Calculations on NbRu2Ni [P4/mmm] with BEEF-vdW yield a volume of 14 Å³/atom. Calculations on Ga₃Se₂S [P3m1, trigonal] (+1.5% equibiaxial strain in (0001), other strain components zero) with PBEsol+D3(BJ) yield a computed band gap of 0.6 eV.